Computed values

At the GGA-PBEsol level, the (110) facet of CsCl-type CoSi in Pm-3m, cubic (d_slab = 5.8 Å) shows a magnetization M of 0.02 μ_B/atom.
At the PET-OMAD-S (machine-learned potential) level, the (010) facet of ordered Ga0.75Al0.25P0.5As0.5 in Cm, monoclinic (d_slab = 3.9 Å) shows an E_surf of 0.65 J m⁻².